The reaction C=C + HBr → C(Br)-CH of one molecule with one C=C bond in amorphous hydrogenated carbon (a-C:H) containing 36 at.% hydrogen (C96H54 model) (at one 1.34 Å bond picked as typical, with the attacked C bonded to 1 H and 2 C, and the double bond's other C to 3 C at angles of 114° and 123° to the bond, in the product) was studied in r²SCAN+rVV10 (remark: the glass is a bond-switching model), where its distance from the attacked C to the double bond's other C equals 1.54 Å, its r(C_attacked–Br_molecule) equals 1.99 angstrom, its internuclear distance r from the transferred H to the Br of the attacking molecule equals 2.21 angstrom and its distance from the double bond's other C to the transferred H equals 1.08 Å.